When NbSiC2 (Pmn21) is calculated with DFT (PBEsol) (remark: without LO-TO splitting), the ω_max(Γ) is 748 cm^-1. We ran SCAN+rVV10 on the neutral P_i defect in PdRb2P2 (Cmcm) (calculated in a cell of 30 atoms) and found that its total spin moment per cell is 1 μB and its maximum site-projected spin moment is 0.205 μB. When Sr substituting for Ca in Ca2Ni4InSb3 (C222) (1 in 6) is calculated with DFT (PBEsol), the substitution energy is -0.05 eV. We ran r2SCAN meta-GGA on the neutral Sc_Pt defect (5-fold site) in CuPt3Sc2Si4 (P-4m2) (40-atom supercell, referenced to the pure elements) and found that its ΔEf is 3.26 eV. We ran r2SCAN+D3(BJ) on a 2D sheet of In2SeS (Imm2) (1L) and found that its average nearest-neighbour interatomic distance is 2.555 Å, its distance between the outermost atomic planes is 5.418 Å, its unit-cell parameter a is 3.941 Å and its b-axis lattice constant is 6.816 Å. We ran DFT (PBEsol) on the neutral P_B defect (site 3 of 5) in B5N3P2 (R3m) (calculated in a cell of 40 atoms) and found that its electronic density of states near the Fermi level (within about 0.4 eV) is 0.112 states/eV per atom. We ran r2SCAN meta-GGA on the Sc_W defect in hexagonal tungsten carbide (P-6m2) (sublattice concentration 1/18) and found that its substitution energy is 1.75 eV. We ran SevenNet-l3i5 (machine-learned potential) on Au2Ca3SrO4Cl2 (Pm) and found that its compression modulus is 58 GPa. We ran DFT (PBEsol) on the neutral v_K defect (next to 1 Sb) in K2Ca2SbBi (P4mm) (24-atom supercell, referenced to the pure elements) and found that its ΔEf is 2.22 eV. When a neutral Sc-on-Al antisite (site 1 of 2) in Sc4AgAl3 (Pmmm) (32-atom cell) is calculated with HSE06 hybrid DFT, the electronic density of states near the Fermi level (within about 0.4 eV) is 0.589 states/eV per atom. We ran optB88-vdW on the neutral Ca_Sr defect in Ru2CaSrGe2 (P4mm) (calculated in a cell of 24 atoms) and found that its electronic density of states near the Fermi level (within about 0.4 eV) is 0.426 states/eV per atom. We ran r2SCAN meta-GGA on the neutral v_Zr defect in C15 Co2Zr (calculated in a cell of 24 atoms) and found that its electronic density of states near the Fermi level (within about 0.4 eV) is 1.296 states/eV per atom. We ran r2SCAN meta-GGA on the (100) surface of Rb2RuCl5Br (I4mm) (7.0 Å film) and found that its net spin moment is 0.22 μB/atom. When the (100) face of CuYO3 (Pnma) (6.2 Å thick film) is calculated with PBEsol+U, the EA is 5.55 eV. We ran r2SCAN meta-GGA on the (110) face of Ag2RuSc3 (P4/mmm) (6.9 Å thick film) and found that its γ_surf is 1.46 J m⁻². When the neutral Cs_K defect in CuK2RbCs2Sb2 (R-3m) (32-atom supercell, referenced to the pure elements) is calculated with r2SCAN meta-GGA, the ΔEf is 0.18 eV. We ran DD-PBE0 on the Zr_Hf defect (site 3 of 4) in SnHf4S7Se3 (P3m1) (sublattice concentration 1/12) and found that its theoretical maximum gap around the Fermi energy is 1.236 eV and its theoretical HOMO-LUMO gap is 1.236 eV. When a neutral Sc vacancy (12-fold site) in Sc6IrSb2 (P31m) (27-atom cell, from the pure elements) is calculated with DFT (PBEsol), the ΔEf is 2.06 eV. We ran DFT (PBEsol) on Sn substituting for Al in La3TiAlS7 (P63) (1 in 4) and found that its substitution energy is 2.80 eV. When SnSi2GeSe8 (C2) is calculated with HSE06 hybrid DFT, the ρ is 4.218 g/cm3, the average nearest-neighbour interatomic distance is 2.307 Å, the unit-cell parameter a is 8.537 Å, the b-axis lattice constant is 9.491 Å, the lattice constant c is 8.544 Å and the lattice angle β of the conventional cell is 90.03 °. When the Ga_As defect (9-fold site) in MoHfAs (P31m) (sublattice concentration 1/9) is calculated with r2SCAN meta-GGA, the substitution energy is 1.34 eV. We ran DFT (PBEsol) on the neutral v_In defect in InAu2Zr3 (P4/mmm) (24-atom supercell, referenced to the pure elements) and found that its ΔEf is 2.85 eV. When the Ga_Pt defect (site 2 of 3) in ZnPt4Ca2Si3 (P-4m2) (sublattice concentration 1/16) is calculated with SOGGA (remark: doubtful: it includes the strain energy of another functional's geometry), the substitution energy is 1.04 eV. We ran PET-OMat-S (machine-learned potential) on the Pb_In defect (6-fold site) in indium monoselenide (InSe) (Pmmn) (sublattice concentration 1/12) and found that its substitution energy is -0.11 eV.